DFT results

BaSr2FeSn2O9 [P-3m1] by HSE => computed band gap E_g 0.0 eV